DFT results

3C-SiC (No. 216) by r2SCAN+rVV10 (remark: doubtful: it includes the strain energy of another functional's geometry) -> ΔE relative to P63mc -0.61 meV per atom